formula & space group & case & theory & remark & base-10 logarithm of the number of vacancies per host atom needed to bind half of the chlorine atoms at 100 °C & base-10 logarithm of the number of vacancies per host atom needed to bind half of the chlorine atoms at 400 °C & base-10 logarithm of the number of vacancies per host atom needed to bind half of the chlorine atoms at 800 °C \\
\hline
Rh & Fm-3m & Cl trapped at a vacancy & r2SCAN+rVV10 on rescaled r2SCAN geometries & not checked against measurements; the small cell strains the interstitial, raising its energy & -64.7 & -36.9 & -24.0 \\
platinum & Fm-3m & vacancy-trapped chlorine & r²SCAN & not checked against measurements; run without spin, though r2SCAN would give the crystal moments; the small cell strains the interstitial, raising its energy & -45.6 & -25.9 & -16.8 \\
scandium trialuminide & Pm-3m & bound Cl–vacancy pair, with the vacancy on the Sc site, & PBEsol on rescaled r2SCAN geometries & not checked against measurements & -39.1 & -21.5 & -13.3 \\
RuSi & Pm-3m & Cl trapped at a vacancy of Ru & r2SCAN+rVV10 on rescaled r2SCAN geometries & not checked against measurements; the small cell strains the interstitial, raising its energy & -64.2 & -36.3 & -23.3 \\